First-principles data

ZnGaInO4 (P2/m, monoclinic), P substituting for O, Ga and Zn ordered in rows, charge +1, on the O site with 2 Ga at 1.90 Å and 2 Zn at 1.99 to 2.34 Å, atom: Ga with 4 O at 1.87 to 2.31 Å and 1 P at 2.28 Å, 2.3 Å from the defect by PBEsol ΔSCF on r2SCAN geometries (remark: such values missed their lab check, which had only other elements) => EB(Ga 2p) − EB(Ga 2p, perfect crystal) -0.06 eV